First-principles data

* Rb2Li2PbO4 (C2/m): GGA-PBEsol energy of formation -1.47 eV per atom